DFT results

Compound; Case; Method; Remark; log10 of the upper limit to the rate constant in s⁻¹ at 300 °C in 100 Pa of N2
gas-phase reaction MoF5 → MoF4 + F; -; a collision-limit estimate on ωB97M(2)//PBE0-D3(BJ) with Lindemann falloff; not checked against measurements; -18.9
gas-phase reaction Al(C2H5)2Br → Al(C2H5)(CH2)Br + CH3; -; a collision-limit estimate on CCSD(T)//PBE0-D3(BJ) with Lindemann falloff; not checked against measurements; -11.7
the gas-phase reaction Ni(tmeda)Cl2 → NiCl2 + tmeda; tmeda: tetramethylethylenediamine; a collision-limit estimate on PBE0-D3(BJ) with Lindemann falloff; not checked against measurements; -1.5
gas-phase reaction SiH3Cl → SiH2Cl + H; -; a collision-limit estimate on CCSD(T)//PBE0-D3(BJ) with Lindemann falloff; not checked against measurements; -20.9
gas-phase reaction WO2Cl2 → WO2Cl + Cl; -; a collision-limit estimate on ωB97M-V//PBE0-D3(BJ) with Lindemann falloff; not checked against measurements; -23.5
gas-phase reaction SiH2Br2 → SiH2Br + Br; -; a collision-limit estimate on ωB97M-V//PBE0-D3(BJ) with Lindemann falloff; not checked against measurements; -19.9
gas-phase reaction SiCl3N(C(CH3)(NCH(CH3)2))(CH(CH3)2) → SiCl3N(C(CH3)(NCHCH3))(CH(CH3)2) + CH3; -; a collision-limit estimate on CCSD(T)//PBE0-D3(BJ) with Lindemann falloff; not checked against measurements; -9.7
gas-phase reaction SiI3CH2CHCH2 → CH2CHCH2 + SiI3; -; a collision-limit estimate on ωB97M(2)//PBE0-D3(BJ) with Lindemann falloff; not checked against measurements; -8.1
gas-phase reaction MoOF2 → MoF2 + O; -; a collision-limit estimate on r²SCAN-D4//PBE0-D3(BJ) with Lindemann falloff; not checked against measurements; -46.4
the gas-phase reaction CH3CH(CH3)NCCHNC(CH3)CH3 → CH3C(CH3)NCH + CH3CH(CH3)NC; -; a collision-limit estimate on r²SCAN-D4//PBE0-D3(BJ) with Lindemann falloff; not checked against measurements; 1.5
gas-phase reaction cyclo[CH(SiI3)CHCHCHCH] → Cp + SiI3; -; a collision-limit estimate on CCSD(T)//PBE0-D3(BJ) with Lindemann falloff; not checked against measurements; -6.3
gas-phase reaction chd → cyclo[CH2CHCHCHCHCH] + H; chd: 1,3-cyclohexadiene; a collision-limit estimate on CCSD(T)//PBE0-D3(BJ) with Lindemann falloff; not checked against measurements; -12.3
the gas-phase reaction CH3CH(CH3)NCHCH3 → CH3CHCH3 + CH3CHN; -; a collision-limit estimate on ωB97M(2)//PBE0-D3(BJ) with Lindemann falloff; not checked against measurements; -8.8
gas-phase reaction PtF4 → PtF3 + F; -; a collision-limit estimate on PBE0-D3(BJ) with Lindemann falloff; "not checked against measurements; spin-orbit coupling is treated only roughly"; -11.0
gas-phase reaction EtCpH → EtCp + H; EtCpH: 1-ethylcyclopentadiene; a collision-limit estimate on CCSD(T)//PBE0-D3(BJ) with Lindemann falloff; not checked against measurements; -14.0
gas-phase reaction Pt(CH3)2(cod) → Pt(cyclo[CH2CH2CHCHCH2CHCHCH])(CH3) + CH4; cod: 1,5-cyclooctadiene; transition-state theory on r²SCAN-D4//PBE0-D3(BJ) with Lindemann falloff; "the same calculation in ωB97M-V missed its lab check on main-group rates; a bond opens before this saddle, over an unknown barrier"; -6.5
gas-phase reaction MoH2(EtCp)2 → MoH(EtCp)2 + H; -; a collision-limit estimate on ωB97M(2)//PBE0-D3(BJ) with Lindemann falloff; not checked against measurements; -9.7
gas-phase reaction HN(CH3)2 → CH3NH + CH3; -; a collision-limit estimate on ωB97M(2)//PBE0-D3(BJ) with Lindemann falloff; not checked against measurements; -12.8
gas-phase reaction Al(hfac)Cl2 → Al(hfac)Cl + Cl; hfac: hexafluoroacetylacetonate; a collision-limit estimate on CCSD(T)//PBE0-D3(BJ) with Lindemann falloff; not checked against measurements; -22.2
the gas-phase reaction WOI → WI + O; -; a collision-limit estimate on PBE0-D3(BJ) with Lindemann falloff; not checked against measurements; -52.7
gas-phase reaction AlH2(CH3CH(CH3)O) → AlH(CH3CH(CH3)O) + H; -; a collision-limit estimate on PBE0-D3(BJ) with Lindemann falloff; not checked against measurements; -13.6
gas-phase reaction Al(C2H5)2Cp → Al(C2H5)2 + Cp; -; a collision-limit estimate on ωB97M-V//PBE0-D3(BJ) with Lindemann falloff; not checked against measurements; -11.9
the gas-phase reaction CH3C(CH3)NH → CH3CNH + CH3; -; a collision-limit estimate on CCSD(T)//PBE0-D3(BJ) with Lindemann falloff; not checked against measurements; -14.7
the gas-phase reaction ZnCl2 → ZnCl + Cl; -; a collision-limit estimate on ωB97M(2)//PBE0-D3(BJ) with Lindemann falloff; not checked against measurements; -27.4